r2SCAN gives MoCrP2 (#194) (remark: metallic, and in good metals electrons carry most of the heat) a Pugh's ratio B/G of 1.30, a longitudinal wave speed c_L of 6.76 km/s, a shear wave velocity of 4.17 km/s, an average acoustic velocity of 4.60 km/s, a characteristic Debye temperature Θ of 563 K and a minimum lattice thermal conductivity of 1.4 W/mK.
r2SCAN predicts that YCuAl4Ge2 (R-3m) (remark: metallic, and in good metals electrons carry most of the heat) has a Pugh's ratio B/G of 1.42, a longitudinal wave speed c_L of 6.23 km/s, a shear wave velocity of 3.75 km/s, an average acoustic velocity of 4.15 km/s, a characteristic Debye temperature Θ of 465 K and a minimum lattice thermal conductivity of 1.1 W/mK.
r2SCAN gives Sr2Pd3AuGe4 (#115) (remark: metallic, and in good metals electrons carry most of the heat) a Pugh's ratio B/G of 2.98, a longitudinal wave speed c_L of 4.04 km/s, a shear wave velocity of 1.94 km/s, an average acoustic velocity of 2.18 km/s, a characteristic Debye temperature Θ of 239 K and a minimum lattice thermal conductivity of 0.60 W/mK.
r2SCAN predicts that Bi4MnS7 (C2/m) has a Pugh's ratio B/G of 1.66, a longitudinal wave speed c_L of 3.30 km/s, a shear wave velocity of 1.91 km/s, an average acoustic velocity of 2.12 km/s, a characteristic Debye temperature Θ of 216 K and a minimum lattice thermal conductivity of 0.47 W/mK.
r2SCAN predicts that NaSm3GeS7 (#173) has a Pugh's ratio B/G of 1.93, a longitudinal wave speed c_L of 4.82 km/s, a shear wave velocity of 2.67 km/s, an average acoustic velocity of 2.98 km/s, a characteristic Debye temperature Θ of 318 K and a minimum lattice thermal conductivity of 0.73 W/mK.
r2SCAN predicts that WNiRu2 (#123) (remark: metallic, and in good metals electrons carry most of the heat) has a Pugh's ratio B/G of 1.91, a longitudinal wave speed c_L of 6.18 km/s, a shear wave velocity of 3.43 km/s, an average acoustic velocity of 3.82 km/s, a characteristic Debye temperature Θ of 480 K and a minimum lattice thermal conductivity of 1.3 W/mK.
r2SCAN+rVV10 gives RbSb2Se4 (#2) a Pugh's ratio B/G of 1.90, a longitudinal wave speed c_L of 2.71 km/s, a shear wave velocity of 1.51 km/s, an average acoustic velocity of 1.68 km/s, a characteristic Debye temperature Θ of 161 K and a minimum lattice thermal conductivity of 0.33 W/mK.
r2SCAN predicts that barium pyrosulfate (#2) has a Pugh's ratio B/G of 2.55, a longitudinal wave speed c_L of 3.05 km/s, a shear wave velocity of 1.55 km/s, an average acoustic velocity of 1.73 km/s, a characteristic Debye temperature Θ of 193 K and a minimum lattice thermal conductivity of 0.48 W/mK.
r2SCAN gives ordered YZn2Ga1.5Al0.5 (#115) (remark: metallic, and in good metals electrons carry most of the heat) a Pugh's ratio B/G of 1.57, a longitudinal wave speed c_L of 5.11 km/s, a shear wave velocity of 3.00 km/s, an average acoustic velocity of 3.32 km/s, a characteristic Debye temperature Θ of 378 K and a minimum lattice thermal conductivity of 0.90 W/mK.
r2SCAN gives AuSc3O6 (#2) a Pugh's ratio B/G of 2.24, a longitudinal wave speed c_L of 6.82 km/s, a shear wave velocity of 3.60 km/s, an average acoustic velocity of 4.03 km/s, a characteristic Debye temperature Θ of 532 K and a minimum lattice thermal conductivity of 1.5 W/mK.
r2SCAN+rVV10 gives RbMg3CdSb3 (#25) a Pugh's ratio B/G of 1.89, a longitudinal wave speed c_L of 3.21 km/s, a shear wave velocity of 1.79 km/s, an average acoustic velocity of 1.99 km/s, a characteristic Debye temperature Θ of 189 K and a minimum lattice thermal conductivity of 0.38 W/mK.
r2SCAN predicts that Pt4InP (P4/mmm) (remark: metallic, and in good metals electrons carry most of the heat) has a Pugh's ratio B/G of 3.57, a longitudinal wave speed c_L of 4.10 km/s, a shear wave velocity of 1.85 km/s, an average acoustic velocity of 2.09 km/s, a characteristic Debye temperature Θ of 240 K and a minimum lattice thermal conductivity of 0.65 W/mK.